First-principles data

[HISS] a regular Al-O bond near the interface of Al2O3 on As-terminated In0.5Ga0.5As(001), 1.0 Å into the amorphous Al2O3 from interface 1, the upper As-terminated (001) face of In0.5Ga0.5As against Al2O3, total charge 0, reaction: Al-O + NH3 → Al-NH2 + H-O (remark: one path at one site in one model; the bonds that change differ from those named; an end point may not be fully relaxed; not checked against measurements): energy of the reaction-path starting point relative to the neutral site and NH₃ at infinite separation = -0.46 eV, transition-state energy, ETS, with the bare neutral site and NH₃ in the gas phase as the energy zero = 2.54 eV